Computed values

1. freestanding ZrO<sub>2</sub> membrane with (-111) faces and 6 cation layers, derived from the monoclinic P21/c polymorph, bare, doped with 1 Si for Zr per 44 Å² cell, dopants in the second cation layer: one-shot HSE06 on r2SCAN+rVV10 orbitals and geometries (remark: the same calculation in r2SCAN+rVV10 missed its lab check) energy of segregation from the middle of the slab (negative if exothermic) -0.104 eV per Si